Simulation summary

We ran MACE-MPA-0 (machine-learned potential) on PtWZr6 (I4/mmm) (at the lattice parameters of Nb6WPt) (remark: without LO-TO splitting) and found that its highest optical phonon frequency at Γ is 236 1/cm.
We ran r2SCAN+rVV10 on MoVS4 (P-6m2) (remark: without LO-TO splitting) and found that its highest optical phonon frequency at Γ is 468 1/cm.